First-principles data

Q: What does r2SCAN give for Ga substituting for In in TaNbIn [I4mm] (1 in 9)?
A: The substitution energy is -0.35 eV.